First-principles data

crystal; space group; case; functional; volume [Å³/atom]
MgAgGaSe3; Cm; -; DFT-HSE06; 25.6
ZnIn4Sb4S; R3m; -; PET-OMat-S (machine-learned potential); 33.7
Nb2Cu; P4/nmm; -; DFT-HSE06; 16.1
spinel cadmium gallate; -; -; GFN1-xTB (tight binding); 12.3
VCoAs; P4/nmm; -; PET-OMat-S (machine-learned potential); 13.3
B4N2PAs; R3m; +0.8% uniaxial strain along [11-20]; SevenNet-l3i5 (machine-learned potential); 8.7
NiAs-type AlP; P63/mmc; -; vdW-DF3-opt2; 16.3
lithium hydrogen selenide; R3m; -; DFT-PBEsol; 15.1